With r2SCAN, we obtain for Ba$_{2}$Sr in Cmmm a volumetric mass density of 3.25 g/cm^3 and an atomisation energy per atom of 1.95 eV per atom. With r2SCAN, we obtain for ZrNbRh6 in P63/mmc an electron group velocity at the Fermi surface of 4.20 10⁵ m/s. With r²SCAN+rVV10, we obtain for SrLaNbO$_{4}$ in I4mm a volumetric mass density of 6.24 g/cm^3, an energy above the convex hull of competing phases of 172 meV/atom, an atomisation energy per atom of 6.55 eV per atom and a Fermi-level density of states of 0.22 per eV per atom. Calculations on Hf$_{2}$ZnN in Cmcm with r2SCAN yield a volumetric mass density of 12.11 g/cm^3, an atomisation energy per atom of 5.84 eV per atom and a Fermi-level density of states of 0.393 per eV per atom.